At the HISS+SOC level, Ba3Se2Po [P-3m1, no. 164] shows a calculated smallest direct gap of 2.234 eV.
According to r2SCAN-L, ZrTa2 [Fd-3m] has a density of states within about 0.4 eV of the Fermi level of 1.898 states/eV per atom.